According to DD-RSH-CAM, B4PAs2Sb (space group Pmm2) has a calculated widest band gap in the vicinity of the Fermi level of 1.180 eV and a calculated E_gap (HOMO-LUMO) of 1.180 eV.

According to MGGAC, the (110) surface of AgMg₂Ca₃ (space group P4/mmm) (film thickness 5.2 Å) (remark: doubtful) has a work function of 2.71 eV.

At the PBEsol+D3(BJ) level, the (110) surface of Si₄C₃Ge (space group Pmc2₁) (film thickness 8.6 Å) (remark: doubtful: it includes the strain energy of another functional's geometry) shows a γ_surf of 2.07 J/m2.

According to r2SCAN, a S-for-N substitution (SN) in Nb₂CN (space group Imm2) (dopant: S, 12.5%) has an average DOS within approximately ±0.4 eV of the Fermi level of 0.468 states/eV per atom.

At the HSE06 level, PtTl₂Br₄ (space group P4/mmm) shows a CBM effective mass of 0.59 m_e.

According to PBEsol, Mg5SSe4 (space group Immm) has a minimum optical phonon frequency ω_min at the Γ point (imaginary modes negative) of 88.51 cm⁻¹.

According to r2SCAN, Rh substituting for W in WAl5 (space group P6322) (1 in 8) has a lattice parameter a of 4.862 angstrom, a cell length c of 8.831 angstrom, a mean dopant-site bond length (CN = 12) of 2.775 angstrom and a ΔV/V (per-atom volumes) of -0.273 %.

At the PBEsol level, Pt substituting for Au in ZrAu (space group P4/mmm) (1 in 16) shows a substitution energy E_sub of -0.71 eV.

At the PBEsol level, Ru₂MnMo₂Ta (space group I4/mmm) shows a ΔHf of 0.03 eV atom⁻¹.

According to MEAM (force field), PdAl2 (space group Fm-3m) has a mean atomic volume of 15.7 Å3/atom.

At the SevenNet-l3i5 (machine-learned potential) level, a Ge-for-Nb substitution (GeNb) (12-fold site) in Nb₅Te₄ (space group I4/m) (1-in-15 replacement) shows a substitution energy E_sub of -0.16 eV.

According to PBEsol, LaMoN3 (space group P21/m) has a CBM effective mass of 0.89 m_e.

According to r2SCAN, a B-for-C substitution (BC) (next to 2 Ta and 4 Ti) in Ta₃Ti₅C₄ (space group Cm) (1-in-8 replacement) has an average DOS within approximately ±0.4 eV of the Fermi level of 0.564 states/eV per atom.

At the PBEsol level, In₄CuLiAsPS₄ (space group Pmn2₁) shows a ΔHf of -0.52 eV atom⁻¹.

At the MS-PBEl level, the (100) surface of Al₂Zn₂Ca (space group I4/mmm) (film thickness 8.2 Å) (remark: doubtful) shows a work function of 3.82 eV.

According to r2SCAN+D3(BJ)-ATM, Cs₈SeCl₅Br₂ (space group C2/m) (small pair separation) (remark: doubtful: it includes the strain energy of another functional's geometry) has an energy of the pair relative to the two isolated defects of -0.044 eV.